When ZrGa2In (P4/mmm) is calculated with LDA (remark: without LO-TO splitting), the highest-frequency Γ mode without LO–TO splitting is 212 cm⁻¹.
When GePtV (P2_1/m) (+3% isotropic strain within the (100) plane) is calculated with r2SCAN (remark: without LO-TO splitting), the highest-frequency Γ mode without LO–TO splitting is 288 cm⁻¹.